DFT (r2SCAN) gives the 12 O atoms (those within 4 Å of the defect) at an O vacancy holding one H (charge +1; as H on metal; the missing O was bonded to 1 Ga and 2 Zn; nearest metals Ga at 1.7 Å, Zn at 2.0 Å, Ga at 3.0 Å, Zn at 3.1 Å and Ga at 3.7 Å) in InGaZnO<sub>4</sub> (amorphous, low density, 5.53 g/cm³) (remark: not checked against measurements; a learned potential made the glass; without the cell's charged background, about 0.2 eV higher per unit of positive charge) a mean O 1s ΔBE (initial state, same atoms, defective minus defect-free) of 0.09 eV.

CCSD(T)//PBE0-D3(BJ) gives the gas-phase reaction Sn(dmap)2 → Sn(dmap) + dmap (dmap: 1-dimethylamino-2-propoxo) (remark: not checked against measurements) a DH_298 (bond dissociation enthalpy) of 410.8 kJ/mol.

DFT (LDA) predicts that wurtzite-type Al<sub>0.67</sub>Sc<sub>0.33</sub>N with lanthanum substituted on 4.17% of the cation sites (stress-free, one quasi-random Al30Sc16La2N48 cell) has a longitudinal wave velocity along the c axis at constant electric displacement of 8.14 km s⁻¹.

RPBE on rescaled r2SCAN geometries gives a freestanding 0.78-nm-thick (001)-oriented thin film of molybdenum silicide (MoSi<sub>2</sub>) (space group I4/mmm) (6 atomic layers, both faces Si-terminated and cut 1.29 Å above the next Mo layer, with 9.7 Cl atoms/nm² adsorbed in an ordered layer on the top face) a density of states at the Fermi energy per conductor atom of 0.661 states/(eV atom).

DFT (r2SCAN) predicts that wurtzite GaN with 8.33% Ca and 8.33% Zr on the cation sublattice (stress-free, one quasi-random Ga40Ca4Zr4N48 cell, uniform polarization reversal through the layered hexagonal structure) (remark: the same calculation in r2SCAN+rVV10 missed its lab check; real films switch at far lower fields) has a forward-switching intrinsic E<sub>c</sub>, from the steepest gradient of the energy–polarization path of 31.6 MV/cm and a homogeneous-switching coercive field from the path's steepest slope, backward of 28.4 MV/cm.

rev-vdW-DF2//r2SCAN+rVV10 predicts that the reaction C2H3O2* + H2 → AcOH + H* at a full inhibitor layer of acetic acid (bound by AcOH → C2H3O2* + ½ H2; 7.6 per nm²) on bare Ru(0001) (1.57 nm² cell) (remark: r2SCAN+rVV10 missed its lab check on layers' densities and losses) has a transition-state energy relative to the separated reactants of 1.42 eV, an E(adsorbed products) − E(separated reactants) of 0.86 eV, an overall energy change of reaction from isolated reactants to isolated products of 1.55 eV, an E(separated products) − E(separated reactants), with the surface annealed of 1.03 eV and an E<sub>des</sub> of the gaseous product of 0.69 eV.

hybrid DFT (HSE06) predicts that Si dangling bond back-bonded to two Si and one O near the HfSiO<sub>4</sub>/Si(001) interface (0.6 Å into the Si from interface 2, the lower (001) face of Si against HfSiO4, Fermi level at the VBM of Si, against H2 molecules) (remark: one site in one model; not checked against measurements) has an E<sub>f</sub> from the H-passivated site, q = +1 of 0.85 eV and an E<sub>f</sub> from the H-passivated site, q = 0 of 1.23 eV.

optB88-vdW//rev-vdW-DF2 predicts that P2(ads) on TaSi<sub>2</sub>(10-12) with Si termination (remark: the same calculation in rev-vdW-DF2 missed its lab check; the surface itself rearranges) has an E<sub>f</sub> (vs. PH<sub>3</sub>(g), H<sub>2</sub>(g)) of -2.63 eV.